First-principles data

When SnGeF4 (P21) is calculated with r2SCAN+rVV10+SOC (remark: doubtful), the conduction-band effective mass is 0.99 m0.
When Se substituting for Te in Hg2STe (R3m, no. 160) (1/7 substitution) is calculated with PET-OMAD-S (machine-learned potential), the substitution energy is -0.26 eV.
When a neutral Ru vacancy in RuCuAl (F-43m) (24-atom cell, from the pure elements) is calculated with PET-OMat-S (machine-learned potential), the formation energy is -1.00 eV.
We ran PBE on rock-salt NiH and found that its density of electronic states g(E) within roughly 0.2 eV on either side of the Fermi level is 0.419 states/eV per atom and its Fermi velocity averaged over the Fermi surface is 4.091 10⁵ m/s.